Calculated properties

* Ba2CdAsBi(100) surface (Cmc2_1), 7.1-Å-thick slab: DFT-r2SCAN electron affinity (EA) 3.08 eV
* B4CO4, (110) film, about 12 Å thick (on the ordered crystal's own axes): DFT-r2SCAN electron affinity (EA) 2.45 eV
* TlFeBr4(001) surface (Pnna), 15.2-Å-thick slab: DFT-PBEsol (remark: not the ground state) electron affinity (EA) 5.70 eV
* CoTeI (C2/m), sheet, 2 layers: TM electron affinity (EA) 4.24 eV
* RbMgSb(100) surface (P4/nmm), 17.0-Å-thick slab: HSEsol+SOC electron affinity (EA) 2.34 eV
* antiferroelectric potassium cyanide(001) surface, 10.5-Å-thick slab: PBEsol+D3(BJ) electron affinity (EA) 1.69 eV
* Hg3Zn2Te5 (C2), (100) surface, 5.0 Å film: r²SCAN+D3(BJ) electron affinity (EA) 3.31 eV
* GaF3 (gallium(III) fluoride), (10-10)-oriented slab, ≈7-Å-thick layer: DFT-HSE06 electron affinity (EA) 4.92 eV
* SrCaI4 (P2/m), sheet, 1 layer: vdW-DF3-opt2 electron affinity (EA) 2.98 eV
* Tl2PtCl5Br(100) surface (I4mm), 10.4-Å-thick slab: r²SCAN+rVV10 electron affinity (EA) 5.46 eV
* Cd2OSe(110) surface (I-42d), 7.9-Å-thick slab: DFT-PBEsol electron affinity (EA) 4.82 eV
* HgZn2S3 (P3m1), (11-20) surface, 9.7 Å film: DFT (LDA) electron affinity (EA) 4.14 eV
* In2AlBSb4(010) surface (Cm), 10.7-Å-thick slab: BEEF-vdW electron affinity (EA) 4.38 eV
* RbNbAsO5Cl (P4/nmm), (100) surface, 6.7 Å film: DFT-r2SCAN electron affinity (EA) 3.33 eV
* MgO (magnesium monoxide) (P6_3mc), (11-20) surface, 6.5-Å-thick slab: DFT-PBEsol electron affinity (EA) 2.68 eV; vs observed: MgO (Fm-3m): electron affinity = 0.85 eV
* RbCl2(100) surface (I4/mmm), 9.0-Å-thick slab: TASK electron affinity (EA) 3.37 eV
* SrMg2I6, sheet: DFT-PBEsol electron affinity (EA) 2.92 eV
* NaAuC2(110) surface (P4/mmm), 7.9-Å-thick slab: PBEsol+D3 electron affinity (EA) 3.74 eV
* SrYCuS3 (P21/m), (010) surface, 7.7 Å film: DFT-HSE06 electron affinity (EA) 2.62 eV
* MgAuBiTe3(010) surface (P2_1/m), 8.8-Å-thick slab: HSE12s electron affinity (EA) 4.11 eV
* CaSnO3 (calcium metastannate) (Cmcm), (110) surface, 9.0-Å-thick slab: optB86b-vdW electron affinity (EA) 4.17 eV
* Si2CGe(100) surface (C2), 17.2-Å-thick slab: DFT-PBEsol electron affinity (EA) 4.77 eV
* La2PbI2 (P-3m1), nanosheet, 1 layer thick: r²SCAN+rVV10 electron affinity (EA) 4.03 eV
* Ag2HgGeS2Se2 (Fmm2), (110) surface, 11.5 Å film: DFT-PBEsol electron affinity (EA) 5.12 eV